DFT results

- Cr9Ge4Pr (I4/mcm): DFT (PBE) unit-cell edge length a 8.170 Å, cell parameter along the c axis 12.01 Å
- CuF4Ni (Cmmm): DFT (PBE) (remark: doubtful) unit-cell edge length a 6.653 Å, b lattice parameter 6.795 Å, cell parameter along the c axis 3.114 Å, density 4.677 g/cm³, mean nearest-neighbour (NN) spacing 2.012 Å, smallest first-neighbour distance of fluorine 1.991 Å
- CuH3K (I4/mcm), biaxially strained by -1.5% in the (001) plane: DFT (PBE) unit-cell edge length a 5.803 Å, cell parameter along the c axis 7.053 Å, density 2.955 g/cm³, mean nearest-neighbour (NN) spacing 1.846 Å, smallest first-neighbour distance of hydrogen 1.573 Å, distance from hydrogen to the furthest atom in its first coordination sphere 1.763 Å
- Na2H2OS (Pm): DFT (LDA) unit-cell edge length a 3.474 Å, b lattice parameter 3.788 Å, cell parameter along the c axis 5.977 Å, density 2.054 g/cm³, mean nearest-neighbour (NN) spacing 1.544 Å, cell angle beta (conventional cell) 99.16 deg
- CdPbS2 (R-3m): DFT (PBEsol) unit-cell edge length a 4.000 Å, cell parameter along the c axis 19.54 Å, density 7.059 g/cm³, mean nearest-neighbour (NN) spacing 2.780 Å
- NaLiNi2O4 (C2/m), -2% biaxial strain in the (001) plane: DFT (PBE) unit-cell edge length a 9.863 Å, b lattice parameter 2.778 Å, cell parameter along the c axis 5.484 Å, density 4.709 g/cm³, mean nearest-neighbour (NN) spacing 1.960 Å, smallest first-neighbour distance of lithium 2.131 Å
- Ge3Si (P-4m2): DFT (PBEsol) unit-cell edge length a 3.967 Å, cell parameter along the c axis 5.594 Å, density 4.640 g/cm³, mean nearest-neighbour (NN) spacing 2.417 Å, smallest first-neighbour distance of germanium 2.408 Å, distance from germanium to the furthest atom in its first coordination sphere 2.446 Å
- Pt3Sn2Zn3 (Pmm2), uniaxial strain ε = +2% along [100]: DFT (r2SCAN) unit-cell edge length a 4.904 Å, b lattice parameter 5.892 Å, cell parameter along the c axis 4.636 Å, density 12.63 g/cm³, mean nearest-neighbour (NN) spacing 2.646 Å, smallest first-neighbour distance of tin 2.721 Å